DFT results

compound	symmetry	case	theory	remark	substitution energy [eV]
MgCd2Zn2O5	I-4m2	Al substituting for Zn, 1 in 10	MACE-MPA-0 (machine-learned potential)	-	-3.68
ordered PtSe<sub>1.2</sub>Te<sub>0.8</sub>	P-3m1	Ga<sub>Pt</sub> center (next to 3 Se and 3 Te), 1 in 20	HSE06+D3(BJ)	doubtful: it includes the strain energy of another functional's geometry	-0.19
α-H<sub>2</sub>O<sub>4</sub>U	-	Np<sub>U</sub> center, 1 in 8	PBEsol	-	1.51
ordered CdSe<sub>0.5</sub>Te<sub>0.5</sub>	Pmc2<sub>1</sub>	S<sub>Se</sub> center, 1 in 8	r²SCAN+D3(BJ)-ATM	doubtful: it includes the strain energy of another functional's geometry	-0.15
WC-type TeZr	-	W<sub>Zr</sub> center, 1 in 18	r2SCAN	-	4.57
1T-PtS<sub>2</sub>	-	Nb<sub>Pt</sub> center, 1 in 9	r2SCAN	doubtful: it includes the strain energy of another functional's geometry	-0.95
H<sub>3</sub>KO<sub>2</sub>	P2<sub>1</sub>/c	Ba<sub>K</sub> center, 1 in 8	r2SCAN	-	0.88
C<sub>5</sub>Mo<sub>2</sub>Si<sub>2</sub>Ti	R3m	Ta<sub>Ti</sub> center, 1 in 4	MS0	doubtful: it includes the strain energy of another functional's geometry	0.56
C<sub>4</sub>FeK<sub>2</sub>O<sub>4</sub>	Fddd	Co<sub>Fe</sub> center, 1 in 4	PBEsol	-	2.19
AlB2-type YB2	P6/mmm	Rh substituting for Y, 1 in 8	LDA	doubtful: it includes the strain energy of another functional's geometry	1.32
In<sub>5</sub>PdZr	P4/mmm	Cu<sub>Pd</sub> center, 1 in 4	HSE06	-	1.77
Al<sub>5</sub>As<sub>5</sub>B<sub>2</sub>P<sub>2</sub>	R3m	Pb<sub>Al</sub> center (site 2 of 5), 1 in 15	PET-OMat-S+D3(BJ) (machine-learned potential)	-	2.24
inverse Heusler CoFe<sub>2</sub>Ge	-	Sc<sub>Co</sub> center, 1 in 8	SevenNet-l3i5 (machine-learned potential)	-	-0.01
pyrite-type PdN2	Pa-3	Ca substituting for Pd, 1 in 8	r²SCAN-L	doubtful	-2.95
I<sub>2</sub>KTl	R-3m	Cd<sub>Tl</sub> center, 1 in 7	LDA	-	1.44
CuO	P4<sub>2</sub>/mmc	Au<sub>Cu</sub> center, 1 in 16	r²SCAN+SOC	doubtful: it includes the strain energy of another functional's geometry	1.51
In<sub>4</sub>Pd<sub>3</sub>Pt	R3	Cu<sub>Pd</sub> center, 1 in 12	HSE06	-	1.22
PdCu3N	Pm-3m	S substituting for N, 1 in 8	MS1	doubtful: it includes the strain energy of another functional's geometry	1.39
In3Ga2AlSb6	P-4m2	Sn substituting for Ga, 1 in 4	mBEEF	doubtful: it includes the strain energy of another functional's geometry	0.75
pyrite-type GeN2	Pa-3	Au substituting for Ge, 1 in 8	r2SCAN	doubtful	4.34
RuSi<sub>3</sub>Sr	I4mm	Al<sub>Si</sub> center (4-fold site), 1 in 27	AM05	doubtful: it includes the strain energy of another functional's geometry	0.42
Ir<sub>2</sub>NiZr	P4/mmm	Fe<sub>Ni</sub> center, 1 in 8	r2SCAN	doubtful	0.25
Co<sub>2</sub>Si<sub>2</sub>W	I4/mmm	Ti<sub>W</sub> center, 1 in 5	r²SCAN+rVV10+SOC	doubtful: it includes the strain energy of another functional's geometry	-2.78
Al<sub>3</sub>C<sub>3</sub>Hf<sub>4</sub>Nb<sub>2</sub>	C2/c	Zn<sub>Al</sub> center (site 2 of 2), 1 in 6	PET-OMAD-S (machine-learned potential)	-	0.52